Simulation summary

Ta5Mo [C2/m, no. 12]
functional: r2SCAN
remark: without LO-TO splitting
highest zone-center phonon: 210 cm-1

HgLaScCd [F-43m, no. 216]
functional: PBEsol
formation energy: -0.37 eV/atom

LiMnO2 [P2/c, no. 13]
functional: r2SCANh
magnetic moment: 0.00 μB/atom

K2ZnO2 [I4/mmm]
functional: HSE06
calculated band gap: 3.49 eV